Calculated properties

r2SCAN+rVV10 with HSE06 band edges predicts that RbHgF3(110) (Pm-3m) on an AlAs(110) (F-43m) substrate has a valence offset (film less substrate) of -1.17 eV and a conduction offset (film less substrate) of -0.92 eV.
r2SCAN with hybrid band edges predicts that a-La0.6Ga0.4O1.5 on a 4H-SiC substrate (remark: a learned potential made the glass; this method failed a lab check: barrier for electrons) has an electron barrier of 0.295 eV.
r2SCAN+rVV10 with HSE06 band edges predicts that SiO2(100) (I-42d) on an In2O3(110) (Ia-3) substrate has a valence offset (film less substrate) of -0.84 eV and a conduction offset (film less substrate) of 4.39 eV.
r2SCAN+rVV10 with HSE06 band edges predicts that the LaSn3(110) (Pm-3m)/HfO2(100) (Pca21) interface (remark: this method failed a lab check: a barrier's change between two metals on one substrate) has an electron barrier of 1.37 eV and a hole barrier of 4.67 eV.
r2SCAN+rVV10 predicts that AgInS2(110) (I-42d) on a CdGeAs2(110) (I-42d) substrate (remark: not checked against measurements) has a valence offset (film less substrate) of -0.62 eV and a conduction offset (film less substrate) of 0.05 eV.
DFT-r2SCAN predicts that Au/AlSb(110) has an interface energy of -0.10 J/m².
DFT-r2SCAN predicts that Os in Al at 650 K has a free energy of segregation to grain boundaries of -0.475 eV, a segregation energy at the deepest site of -0.595 eV and a volume added per dissolved atom of -7.948 Å³.
r2SCAN+rVV10 with HSE06 band edges gives I-42d AgInS2(103) on I-42d AgInSe2(103), fit 3 (remark: not checked against measurements) a valence offset (film less substrate) of -0.33 eV and a conduction offset (film less substrate) of 0.24 eV.
r2SCAN+rVV10 predicts that an InGaO3(11-20) (P63/mmc)/PbS(100) (Fm-3m) junction has a work of separation of 1.37 J/m², a shortest distance across of 2.43 Å and an interface dipole of 0.37 eV.
r2SCAN+rVV10 predicts that a Ni3Sn4(20-1) (C2/m)/LaOS(111) (Cmce) junction has a shortest distance across of 2.07 Å and an interface dipole of 1.57 eV.
r2SCAN+rVV10 predicts that a Ti(0001) contact to single-layer MoSSe (Se side down) has a unrelaxed work of separation of 1.841 J/m², a spacing of 2.318 Å, a work function of the contact of 4.644 eV and a change of vacuum level on adding the sheet of 0.552 eV.
DFT-r2SCAN gives Ti3Rh5/6H-SiC(000-1) an interface energy of 1.62 J/m².